Calculated properties

[PBEsol] Pb5S4Se (11-20) [#166], 6.3 Å thick layer: mean nearest-neighbor separation = 2.744 Å, film thickness t from the outermost nuclear positions = 4.162 Å, minimum atomic pair distance r_min = 2.629 Å
[r2SCAN] Cd4Mg3Se3Te5Zn [#6]: reciprocal of the direction-averaged inverse hole effective mass = 0.386 mₑ, energy relative to the composition-weighted average of Cd4Zn4Se3Te5 and Cd4Mg4Se3Te5 in their Pm forms = 8.001 meV atom⁻¹